Within r²SCAN on r²SCAN+rVV10 geometries, a surface O atom (bonded to H and Si, and to Hf of the adsorbate; 0.2 Å below the adsorbate-free surface's top heavy atom) beside the adsorbed product of the step In-O-H* + HfCl4 → In-O-HfCl3* + HCl (earlier: InMe3 binds at O-H and loses Me as CH4, then H2O replaces the grafted group's Me with OH, releasing CH4 (twice)) on α-cristobalite SiO2(101) with 4.9 single silanols per nm² (coverage 0.61 per nm²) (remark: the product may have lower forms) is found to have a Bader charge of O (ground state) of -1.52 e and a Bader charge of O (with the core hole, counting its charge) of -0.96 e.